Calculated properties

orthorhombic Cs(NH₃)₂Se in Cmcm, orthorhombic by r2SCAN+rVV10 -> nearest-neighbour bond length d(N–H) 1.02 Å, nearest-neighbour bond length d(H–Se) 2.72 Å, nearest-neighbour bond length d(Cs–N) 3.32 Å